{"compound": "O'3-NaNiO2", "system": "(100)-oriented surface, 7.5 Å film", "method": "optB88-vdW", "remark": "doubtful: the cells may differ in a second way, such as a distortion that only some of them made, so their differences needn't come from the stated change", "max. atomic spin moment m_s [Bohr magnetons]": 0.647}
{"compound": "TaP", "space_group": "I41md", "system": "(110)-oriented surface, 5.9 Å film", "method": "PBEsol", "work function φ [eV]": 3.99}
{"compound": "KRbAl2Ge2O8", "space_group": "P3", "method": "PBE", "static relative permittivity": 8.4}
{"compound": "Bi2InSbS2Te4", "space_group": "Pm", "system": "two-dimensional crystal, 1 layer", "method": "r²SCAN+D4", "calculated minimum direct band gap [eV]": 1.155}
{"compound": "rocksalt MgO", "system": "(110)-oriented surface, 8.9 Å film", "method": "LDA", "ionization potential [eV]": 4.98, "observed": "MgO (Fm-3m): ionisation energy = 6.7 eV (MIES)"}
{"compound": "CrB-type CaSi", "space_group": "Cmcm", "system": "(001) surface, 3.9 Å film", "method": "LDA", "remark": "doubtful: it includes the strain energy of another functional's geometry", "γ_surf [J/m²]": 1.05}
{"compound": "Li4NH", "space_group": "I41/a", "system": "(001)-oriented surface, 12.3 Å film", "method": "PBE+D4", "γ_surf [J/m²]": 0.91}
{"compound": "SiGe", "space_group": "P3m1", "system": "(11-20)-oriented surface, 7.9 Å film, hydrogen-capped", "method": "rev-vdW-DF2", "conduction band minimum below the vacuum level [eV]": 3.44}
{"compound": "HfCoNiSi2", "space_group": "I-4m2", "system": "(100)-oriented surface, 5.5 Å film", "method": "PBEsol", "average distance from each atom to its closest neighbor [Å]": 2.311, "slab thickness d between the centres of the outermost atoms [Å]": 4.134, "minimum interatomic distance [Å]": 2.166}
{"compound": "WTaSe3Te", "space_group": "P3m1", "system": "Fe substituting for W, 1 in 4", "method": "rev-vdW-DF2", "a-axis lattice constant [Å]": 3.435, "unit cell dimension c [Å]": 13.04, "average distance from the dopant site to its 6 nearest neighbors [Å]": 2.563, "change in average atomic volume [%]": -1.022}
{"compound": "Ge8Te5Se3", "system": "sheet", "method": "PBE", "hole effective mass (harmonic mean over directions) [m0]": 0.203, "enthalpy of mixing from the two-dimensional end members GeTe and GeSe of the same structure type [meV per atom]": 6.444}
{"compound": "GeSi6C6Sn", "space_group": "Cm", "system": "neutral C antisite on the Si site (site 2 of 6), 42-atom cell", "method": "PBE", "average outward movement of the atoms coordinating the defect site [Å]": -0.171, "maximum host-atom displacement Δr_max [Å]": 0.745}
{"compound": "HfZr2TiSi4", "space_group": "Pm", "system": "neutral Ti vacancy, 32-atom cell", "method": "r2SCAN", "average outward movement of the atoms coordinating the defect site [Å]": -0.025, "maximum host-atom displacement Δr_max [Å]": 0.063}
{"compound": "MoCr2Si6", "space_group": "C222", "system": "(001)-oriented surface, 12.9 Å film", "method": "MACE-MPA-0 (machine-learned potential)", "γ_surf [J/m²]": 1.69}
{"compound": "orthorhombic perovskite CaRuO3", "system": "(100)-oriented surface, 8.3 Å film", "method": "SevenNet-0 (machine-learned potential)", "γ_surf [J/m²]": 1.02}
{"compound": "body-centered cubic Au", "system": "(111)-oriented surface, 8.6 Å film", "method": "LDA", "remark": "doubtful: it includes the strain energy of another functional's geometry", "γ_surf [J/m²]": 1.85, "observed": "Au (Fm-3m): mean surface energy = 1.4 J/m² (solid-vapor)"}